According to r²SCAN, a neutral vacant Si site (VSi) in molybdenum iridium silicide MoIrSi in Pnma (24-atom cell, from the pure elements) has an E_f of 3.08 eV.

At the SevenNet-0 (machine-learned potential) level, a neutral vacant O site (VO) (site 2 of 4) in magnesium zirconium niobium oxide MgZrNb2O8 in C2 (24-atom cell, from the pure elements) shows an E_f of 5.26 eV.

According to PET-OMat-S (machine-learned potential), a neutral Ni vacancy in Y2IrNi in Fm-3m (32-atom cell, from the pure elements) has an E_f of 0.34 eV.

At the r²SCAN level, a neutral Sc vacancy (site 1 of 3) in Sc5Au4In in P4/mmm (40-atom cell, from the pure elements) shows an E_f of 2.34 eV.

At the PBEsol+D3(BJ)+SOC level, neutral interstitial Li (Li_{i}) in Al4N2PAs in P3m1 (32-atom cell, from the pure elements) (remark: doubtful: it includes the strain energy of another functional's geometry) shows an E_f of 0.08 eV.

According to HSE, a neutral vacant S site (VS) (site 3 of 3) in Zn6S5Te in C2 (36-atom cell, from the pure elements) (remark: doubtful: it includes the strain energy of another functional's geometry) has an E_f of 3.46 eV.

At the DFT-LDA level, a neutral vacant Nb site (VNb) (site 4 of 4) in titanium niobium tantalum carbide TiNb4TaC6 in P1 (36-atom cell, from the pure elements) (remark: doubtful: it includes the strain energy of another functional's geometry) shows an E_f of 5.81 eV.

At the vdW-DF2 level, a neutral vacant Rh site (VRh) (5-fold site) in Ca-Rh-Al compound CaRh2Al2 in P4/nmm (30-atom cell, from the pure elements) (remark: doubtful: it includes the strain energy of another functional's geometry) shows an E_f of 2.17 eV.

According to HSE, a neutral vacant Ca site (VCa) in cesium calcium selenide Cs2CaSe2 in C2/c (30-atom cell, from the pure elements) (remark: doubtful: it includes the strain energy of another functional's geometry) has an E_f of 6.31 eV.

According to OFR2, a neutral Hf vacancy in HfNbNiSi2 in C2/m (30-atom cell, from the pure elements) (remark: doubtful: it includes the strain energy of another functional's geometry) has an E_f of 3.47 eV.

According to DFT-LDA, a neutral vacant Sn site (VSn) in nickel tin telluride NiSnTe4 in P2/m (24-atom cell, from the pure elements) (remark: doubtful: it includes the strain energy of another functional's geometry) has an E_f of 1.17 eV.

At the MACE-MPA-0 (machine-learned potential) level, neutral interstitial He (He_{i}) in Pt-Pd compound Pt3Pd13 in Amm2 (32-atom cell, Pd-rich) shows an E_f of 0.13 eV.

According to GGA-PBEsol, a neutral vacant Cu site (VCu) in a sheet of copper molybdenum chloride Cu2MoCl6 (36-atom cell, from the pure elements) has an E_f of 0.12 eV.

According to PET-MAD-S 1.6 (machine-learned potential), a neutral Ga vacancy in Mg6CuGa2 in P-62m (27-atom cell, from the pure elements) has an E_f of 1.07 eV.

According to r²SCAN+SOC, neutral Pt on the Y site (PtY) in Ca-Y-Pt compound CaYPt2 in P4/mmm (32-atom cell, from the pure elements) (remark: doubtful: it includes the strain energy of another functional's geometry) has an E_f of 2.81 eV.

At the HSE level, a neutral vacant Hf site (VHf) in Hf3RhCoCuAl3 in P-6 (27-atom cell, from the pure elements) (remark: doubtful: it includes the strain energy of another functional's geometry) shows an E_f of 3.85 eV.